Computed values

formula, system, method, remark, segregation energy from its most stable site in bulk Ir (negative if bound) [eV]
S diffusion along the Σ3 (112)[1-10] symmetric tilt grain boundary in fcc Ir, -, RPBE, the same calculation in r2SCAN missed its lab check, -1.05
O diffusion along the coincidence interface of Ir(111) with bcc Ta(110), "matched at 6:5 surface cells, rotated by 19.5°, Ta strained by 0.8% and -1.3%", PBEsol, "the same calculation in r2SCAN missed its lab check; an idealized interface; metastable, as the host can rebuild around the defect; the defect probably lies lower away from the interface", -3.18